Calculations on SnGeSiO6 [P2, monoclinic] with HSE06@PBE yield a calculated smallest direct gap of 4.556 eV.